DFT results

| compound | symmetry | system | method | remark | result |
|---|---|---|---|---|---|
| the gas-phase dissociative ionization e⁻ + TaF4(NHtBu) → TaF4 + NHtBu⁺ (rearranged) + 2 e⁻ | - | - | B2GP-PLYP-D3(BJ)//ωB97X-D3(BJ) | not checked against measurements | thermodynamic threshold (T = 0 K) 9.10 eV |
| amorphous Si3N4 with surface densities of 4.3 NH2 and 4.3 NH per nm² | - | Si3H8 adsorbed, 1.16 nm² periodic slab model | rev-vdW-DF2//r²SCAN+rVV10 | not checked against measurements; one patch of a glass that a learned potential made; the slab has a lower form | adsorption energy for molecular (undissociated) adsorption, negative if favorable -0.53 eV |
| a shorted capacitor of polar (Pca21) Hf0.5Zr0.5O2 (001) between Mo(110) electrodes | - | 8 cation planes thick, ordered alloy, bcc Mo strained to fit the film, abrupt single-domain model, polarization counted from cubic fluorite, with 1 O added for each outermost cation at its top interface, polarized toward the top interface | RPBE on r²SCAN+rVV10 geometries | not checked against measurements; includes any change in the interface's reconstruction | uncorrected oxygen incorporation energy at the stoichiometric interface with respect to O2 at 0 K -3.38 eV per O added |
| gold dialuminide | Fm-3m | interstitial Cl | RPBE + defect scattering theory | not checked against measurements; a host atom left its site as it relaxed; spin-orbit coupling would change it | dρ_0/dc (c → 0) 14.2 μΩ cm per at.% |